At the mBEEF level, HfTe2S in P2_1/m, no. 11 (remark: doubtful: it includes the strain energy of another functional's geometry) shows a formation energy from the elements of -0.82 eV per atom.